DFT results

compound	symmetry	case	functional	remark	maximum zone-center phonon frequency (no LO-TO splitting) [cm^-1]
ordered In0.25Al0.75Bi	#156	-	PBEsol+SOC	without LO-TO splitting	273
CaIn2O4	Fd-3m	-1.2% biaxial strain in the (001) plane	DFT (r2SCAN)	without LO-TO splitting	603